{"formula": "Ge5Si(100) slab", "sg": "Imm2", "case": "slab thickness 8.0 Å, H-passivated", "xc": "DFT-LDA", "electron affinity [eV]": 3.0}